DFT results

crystal, symmetry, functional, largest long-lived d-shell local moment in the paramagnetic state [Bohr magnetons], maximum equal-time d-shell moment [Bohr magnetons]
MoPd6In, P4/mmm, PBEsol+DMFT, 0.865, 2.022